Simulation summary

crystal & symmetry & case & method & average DOS within approximately ±0.2 eV of the Fermi level [states/eV per atom] \\
\hline
PtCoSi2(010) surface & Pmc2_1, orthorhombic & 11.8 Å slab & r²SCAN & 0.283 \\